ScInAl2O6 (space group R3)
functional: LDA
energy of mixing from InAlO3 and ScAlO3 in the R32 structure: -0.319 meV/atom